Calculated properties

Formula & System & Method & Remark & Al-N bond length (min) [Å] & Maximum bond distance r_max(Al–N) [Å] & r(Al-O) [Å] & Al–F bond length to the adsorbate [Å] \\
\hline
AlN(10-10), with one OH on each top Al and one H on each top N & surface Al atom (bonded to 3 N and O, and to F of the adsorbate; 1.6 Å below the adsorbate-free surface's top heavy atom) beside intact adsorbed WF6, coverage 1.08 per nm² & r2SCAN+rVV10 & the surface is metastable, as it has a lower form; partly dissociated, with a bond stretched by over 18%; at best metastable, as a reacted form is lower; a bond of the surface opens & 1.89 & 1.95 & 2.06 & 1.80 \\